First-principles data

| Formula | Space group | Method | Median energy of optical transitions [eV] |
|---|---|---|---|
| KBiS2 | P-3m1 | AM05 | 3.861 |
| PbBiO2I | I4mm | rMGGAC | 5.944 |
| NaGaO2 | R-3m | DFT (r2SCAN) | 8.302 |
| K2Rb2SSe | P4mm | AK13 | 8.172 |
| K2Cs2SSe | P4mm | HSE06+BSE | 4.346 |